- TiC in Fm-3m, Rh diffusion by exchange with a vacancy, on the Ti sublattice, in a pair with one Ti vacancy: optB86b-vdW on r2SCAN geometries (remark: not checked against measurements) vacancy–solute binding energy, positive for attraction 0.90 eV
- Nb-substituted α-Ga2O3 (R-3c, 1.56% Nb on the Ga site, 6.5×10²⁰ cm⁻³), periodic charge-neutral doping, pristine r2SCAN lattice constants, SOC not included: TASK on r2SCAN geometries (remark: not checked against measurements) conduction band velocity normalized to the undoped band's at the level one electron per dopant would reach (corrected for the dopant array's band folding) 0.90, spectral weight of the unfolded conduction band at the level corresponding to one electron per dopant 75 %, projection of the conduction band onto Nb atoms at the Fermi energy for one electron per dopant atom 11 %, projected weight of the undoped conduction band on the atom to be replaced, at the level one electron per dopant would reach 0.9 %
- amorphous In-Ga-O with In:Ga = 2:1, O atom (bonded to 1 In and 2 Ga; 3.55 Å from the defect) at interstitial H (charge -1; as a hydroxyl; nearest metals Ga at 2.4 Å, In at 2.5 Å, In at 2.6 Å, In at 2.6 Å and In at 2.9 Å): HSE06 on r2SCAN geometries (remark: such values missed their lab check; a learned potential made the glass; it may ionize in a larger cell; metals trap two of the electrons, and in HSE06 such forms are almost never as stable as charge +1) ¹⁷O C_Q 4.81 MHz
- alpha-Al2O3 in R-3c, C on O's site next to Ga on Al's site, charge +1, spin 1/2, about C1 symmetry, nucleus: Al with 5 O at 1.87 to 2.01 Å and 1 C at 1.94 Å, 1.94 Å from the atom with the most spin: DD-PBE0 on HSE06 geometries (remark: this charge is never the stable one) e²qQ/h of ²⁷Al -12.6 MHz, site spin magnetisation (Voronoi-cell integration) 0.000 electrons